Calculated properties

hydrogen-terminated germanium (110) surface with one H on each topmost atom, recoil ejection of H from the surface, topmost H, bonded to 1 surface Ge atom, initial velocity along the outward normal, 1.36 nm² supercell, T = 0 K by DFT-r2SCAN (remark: Bader's method divides the host's own bonds unreliably) → avg. Bader charge (bonded Ge neighbors, pre-kick) 0.28 e